- bare TiN(100) vs. a-SiO₂, σ(OH) = 4.1 nm⁻², initial uptake of tricarbonyl(trimethylenemethane)ruthenium after the inhibitor butanal (100 Pa; a full layer wherever it stays), precursor gas at 10 Pa: transition-state theory on r2SCAN+rVV10 (no better than guessing on published processes) (remark: this method missed its lab check on sticking probabilities; first steps on ideal surfaces, not a film's selectivity; one patch of a glass that a learned potential made; the reference surface relaxed to a lower form; the slab has a lower form; this approach missed its lab check on selectivity; uptake on TiN(100) is rough) log10(rate on TiN(100) / rate on SiO₂) at 150 °C -23.8